Simulation summary

crystal & symmetry & theory & result \\
\hline
rhombohedral SrCaN & R3m & r²SCAN+rVV10 & nearest-neighbour Ca–N distance 2.45 Å; nearest-neighbour Sr–N distance 2.56 Å \\
tetragonal Be$_{2}$SnGeAs$_{4}$ & I-4 & DFT (r2SCAN) & nearest-neighbour Be–As distance 2.26 Å; nearest-neighbour Ge–As distance 2.45 Å; nearest-neighbour Sn–As distance 2.59 Å \\
FrPb2F5 & I4/mmm & r²SCAN+rVV10 & nearest-neighbour Pb–F distance 2.34 Å; nearest-neighbour Fr–F distance 3.07 Å \\
SrRh & R-3m & r²SCAN+rVV10 & Rh–Rh nearest-neighbor distance 2.48 Å; nearest-neighbour Sr–Rh distance 3.20 Å \\
tetragonal Sc$_{2}$HfAl & P4/mmm & DFT (r2SCAN) & nearest-neighbour Hf–Al distance 3.08 Å; Sc–Sc nearest-neighbor distance 3.08 Å \\
orthorhombic yttrium oxide fluoride & Pnma & DFT (r2SCAN) & nearest-neighbour Y–O distance 2.27 Å; nearest-neighbour Y–F distance 2.37 Å \\
rhombohedral SrZrN$_{2}$ & R-3m & DFT (r2SCAN) & nearest-neighbour Zr–N distance 2.28 Å; nearest-neighbour Sr–N distance 2.63 Å \\
tetragonal copper manganite & I4$_{1}$/amd & r²SCAN+U & nearest-neighbour Mn–O distance 1.95 Å; nearest-neighbour Cu–O distance 1.98 Å \\
monoclinic ZnFe$_{2}$(SeO$_{3}$)$_{4}$ & Pc & r²SCAN+U & nearest-neighbour Se–O distance 1.67 Å; nearest-neighbour Fe–O distance 1.95 Å; nearest-neighbour Zn–O distance 1.99 Å \\
cubic barium magnesium rhenium oxide & Fm-3m & DFT (r2SCAN) & nearest-neighbour Re–O distance 1.93 Å; nearest-neighbour Mg–O distance 2.12 Å; nearest-neighbour Ba–O distance 2.86 Å \\
Sr2GeO4 & P21/c & DFT (r2SCAN) & nearest-neighbour Ge–O distance 1.73 Å; nearest-neighbour Sr–O distance 2.38 Å \\
perovskite strontium metagermanate & - & DFT (r2SCAN) & nearest-neighbour Ge–O distance 1.90 Å; nearest-neighbour Sr–O distance 2.69 Å \\
Ba3SrNb2O9 & P-3m1 & DFT (r2SCAN) & nearest-neighbour Nb–O distance 1.89 Å; nearest-neighbour Sr–O distance 2.39 Å; nearest-neighbour Ba–O distance 2.85 Å \\
cubic Ti$_{6}$PdSb & Pm-3 & DFT (r2SCAN) & Ti–Ti nearest-neighbor distance 2.47 Å; nearest-neighbour Ti–Pd distance 2.84 Å; nearest-neighbour Ti–Sb distance 2.88 Å \\
rutile MgF2 & P42/mnm & DFT (r2SCAN) & nearest-neighbour Mg–F distance 1.98 Å \\
Magnéli phase trivanadium pentoxide & P2/c & r²SCAN+U & nearest-neighbour V–O distance 1.73 Å \\
tetragonal CaCu$_{2}$P$_{2}$ & I4/mmm & DFT (r2SCAN) & P–P nearest-neighbor distance 2.30 Å; nearest-neighbour Cu–P distance 2.37 Å; nearest-neighbour Ca–P distance 3.05 Å \\
Bi2CuO4 & P4/ncc & DFT (r2SCAN) & nearest-neighbour Cu–O distance 1.93 Å; nearest-neighbour Bi–O distance 2.15 Å \\
orthorhombic dicalcium germanate & Pnma & DFT (r2SCAN) & nearest-neighbour Ge–O distance 1.74 Å; nearest-neighbour Ca–O distance 2.30 Å \\
rosiaite-type calcium metaantimonate & - & DFT (r2SCAN) & nearest-neighbour Sb–O distance 1.99 Å; nearest-neighbour Ca–O distance 2.40 Å \\
NiTi4S8 & C2/m & DFT (r2SCAN) & nearest-neighbour Ti–S distance 2.39 Å; nearest-neighbour Ni–S distance 2.40 Å \\
Ag2PbInBr8 & P2/m & r²SCAN+rVV10 & nearest-neighbour In–Br distance 2.68 Å; nearest-neighbour Ag–Br distance 2.69 Å; nearest-neighbour Pb–Br distance 2.92 Å \\
FeVTe2 & Pmna & r²SCAN+rVV10 & Fe–Fe nearest-neighbor distance 2.34 Å; nearest-neighbour Fe–Te distance 2.60 Å; nearest-neighbour Fe–V distance 2.69 Å \\
hexagonal CeNiAs & P-6m2 & DFT (r2SCAN) & nearest-neighbour Ni–As distance 2.36 Å; nearest-neighbour Ce–Ni distance 3.10 Å \\